First-principles data

LiAgF2 in P63/mmc, (11-20) surface, 5.9 Å film by PBEsol => VBM depth below vacuum 6.21 eV
In2NP in Pmc21 by PBEsol => cell volume per atom 19.9 Å3/atom